Computed values

isolated slab with 5 metal-atom layers built from bulk non-polar Pbcn ZrO2 in the (111) orientation, O exchanged for NH on both surfaces at 2 per 48 Å² each, indexed to lattice parameters 5.0, 5.6 and 5.2 Å | r2SCAN+rVV10 (remark: not checked against measurements; the Pbcn crystal isn't quite a minimum; it may have no barrier to the lower form; only metastable) | surface stress f along the 7.22 Å cell axis (f > 0 for tension) 1.65 N/m | surface stress σ_s perpendicular to the 7.22 Å cell vector (negative if compressive) 1.85 N/m | magnitude of the surface stress f_xy (x along the 7.22 Å cell edge) 0.24 N/m
hydroxyl-terminated monoclinic HfO2(-111) with 2.3 terminal and 2.3 bridged OH per nm², band of the symmetric C-H stretch of CH2 bonded to Al and C (one mode per cell) at the reacting site after the step O-H* + AlEt3 → O-AlEt2* + C2H6, in-plane cell area of 1.3 nm² | PBEsol (remark: not checked against measurements; the product may have lower forms; rough, from few k-points) | integrated IR absorption intensity per cell, summed over both in-plane polarisations 24 km/mol
W diffusion along the Σ7(321)[-111] STGB in fcc Rh | PBEsol (remark: the same calculation in r2SCAN missed its lab check) | total activation energy for diffusion along [-111] 2.21 eV | total activation energy for diffusion along [1-45] 2.21 eV | activation energy in the easiest direction minus the bulk value -2.23 eV | difference between grain-boundary and bulk activation energies plus segregation energy (lowest-barrier direction) -2.26 eV
thermal ALD process for MoSi2 with a Mo(C6H6)2 dose, then a SiH3N(CH3)2 dose, on Mo/Si-terminated tetragonal MoSi2(110), doses: 10 Pa for 2 s then 100 Pa for 10 s, with 5 s purges | a mean-field microkinetic model on optB88-vdW//rev-vdW-DF2 (worse than guessing on published processes) (remark: this model missed its lab check; the model has no sink for the precursor's carbon, so any that stays limits growth; no growth of MoSi2, with solid C favoured; that may be false, as this functional puts deposition too far uphill) | net Mo GPC at 300 °C 0.00 atoms/nm² | net Si GPC at 300 °C 0.00 atoms/nm² | net Mo GPC at 400 °C 0.00 atoms/nm² | net Si GPC at 400 °C 0.00 atoms/nm²
the reaction CH3C(CH3)NH* → CH3C(CH2)NH* + H* on Hf/N-terminated HfN(100) | RPBE//rev-vdW-DF2 (remark: not checked against measurements) | ΔE_rxn (species adsorbed separately) -0.50 eV
freestanding TiO2 thin film with (110) surfaces and 4 cation layers derived from the orthorhombic α-PbO2-type structure (Pbcn), indexing cell 4.5 Å × 5.5 Å × 4.9 Å, H2O uptake of 3 per 35 Å² per side | PBEsol on r2SCAN+rVV10 geometries (remark: not checked against measurements; some molecules are loosely bound and turn easily; sensitive to the arrangement of H) | magnitude of the vacuum-level step across the film 0.40 eV
amorphous SiO2 with a surface F coverage of 4.1 nm⁻², etch step (*O)3SiF + ClF3(g) → (*O)2SiF2 + *OClF2 (ClF3 breaking the Si-O back bond), central Si with r(Si–F) = 1.56 Å and r(Si–O) = 1.61, 1.62, 1.64 Å before reaction, scissile bond 1.64 Å, A_cell = 1.45 nm² | transition-state theory on HSE06-D3(BJ)//r2SCAN+rVV10 (remark: r2SCAN+rVV10 missed its lab check on barriers; a lower path may exist; one patch of a glass that a learned potential made; one site of one small amorphous model; the surface is metastable, as it has a lower form) | log₁₀ of the barrier-crossing rate (s⁻¹ per free site) from the gas phase at 25 °C and 1 Torr -11.0 | log₁₀ of the barrier-crossing rate (s⁻¹ per free site) from the gas phase at 250 °C and 1 Torr -6.1 | log₁₀ of the barrier-crossing rate (s⁻¹ per free site) from the gas phase at 600 °C and 1 Torr -3.2 | common logarithm of the rate coefficient in s⁻¹ for crossing the barrier from the adsorbed state at 25 °C -5.3 | common logarithm of the rate coefficient in s⁻¹ for crossing the barrier from the adsorbed state at 250 °C 1.9 | common logarithm of the rate coefficient in s⁻¹ for crossing the barrier from the adsorbed state at 600 °C 5.8
indium phosphide (InP), Se on the P site neighboring an In-site vacancy, charge -1, spin 1/2, about Cs symmetry, nucleus: P with 3 In at 2.55 Å, with the most spin | HSE06 (remark: the isotropic part lacks core polarization) | eigenvalue of A(³¹P) closest to zero 45.5 MHz | median-magnitude eigenvalue of A(³¹P) 46.4 MHz | ³¹P HFC A_zz (principal value of largest magnitude) 764 MHz
amorphous indium-zinc oxide (2:1 In:Zn), O atom (bonded to 4 In; 2.71 Å from the defect) at an O vacancy (charge +2; the missing O was bonded to 3 In; nearest metals In at 2.4 Å, In at 2.5 Å, Zn at 2.8 Å, In at 3.2 Å and In at 3.4 Å) | HSE06 on r2SCAN geometries (remark: such values missed their lab check; a learned potential made the glass) | ¹⁷O quadrupole coupling constant (C_Q) 2.00 MHz
aluminum antimonide (AlSb), Ba on the Al site | DD-RSH-CAM (remark: this method missed its lab check) | highest stable charge state 1 e | q_min (lowest stable charge state) -1 e
gas-phase dissociation ScH(OiPr)2 → ScH(OiPr) + OiPr | B2GP-PLYP-D3(BJ)//ωB97X-D3(BJ) (remark: not checked against measurements) | bond dissociation energy (BDE) at 0 K 5.25 eV
gallium arsenide (GaAs) (space group F-43m), (111) face, 19.6 Å slab with stepped termination, surface cell a = 8.02 Å, b = 8.02 Å, γ = 60°, one of its two surfaces, outermost Ga site | r2SCAN (remark: may depend on the slab's thickness) | Bader charge (lower of 2 distinct values) 0.62 e | Bader atomic charge (maximum of 2 unique values) 0.63 e | shorter of the 2 distinct Ga–As nearest-neighbour distances 2.398 Å | minimum Ga–As separation (largest of its 2 different values) 2.525 Å
BiSbTe3 (space group P2/m), Ba on the Bi site, alloy with ordered site occupancies | DD-RSH-CAM | d_min(Ba–Te), q = -1 3.32 Å | barium displacement from the lattice site in the -1 charge state 0.10 Å
fluorinated α-Al2O3 (0001) surface with an F coverage of 10.2 nm⁻², ligand transfer F* + HCOOH → HCOO* + HF, which hands HCOO to a top Al atom (originally bonded to 2 O and 2 F), surface area of 1.37 nm² per cell | RPBE//r2SCAN+rVV10 (remark: not checked against measurements; the starting site has a lower form) | E_ads before reaction (negative = bound) -0.87 eV | energy of reaction between the separated reactants and the separated products 0.25 eV | E(adsorbed products) − E(separated reactants) -0.07 eV | E_des of the gaseous product 0.32 eV
RhSi (space group Pnma), interstitial Cl, Cl takes a site of Si and pushes that atom out, under 1 bar of Cl2, if no compound forms | RPBE on rescaled r2SCAN geometries (remark: not checked against measurements) | base-10 logarithm of the solid solubility of chlorine at 100 °C in atoms per matrix atom -74.3 | base-10 logarithm of the solid solubility of chlorine at 400 °C in atoms per matrix atom -43.3 | base-10 logarithm of the solid solubility of chlorine at 800 °C in atoms per matrix atom -28.9
h-boron nitride (space group P6_3/mmc), C on the B site neighboring Mg on the B site, at the measured lattice, charge -1, spin 1/2, about C1 symmetry, nucleus: B with 3 N at 1.40 to 1.49 Å, 2.46 Å from the atom with the most spin | HSE06 (remark: this charge is never the stable one) | boron-11 quadrupole coupling constant (QCC) 2.93 MHz | η_EFG 0.34 | Voronoi spin population of the atom 0.113 electrons | PAW-sphere s spin population of the atom 0.004 electrons | l = 1 component of the spin population in the atom's PAW sphere 0.060 electrons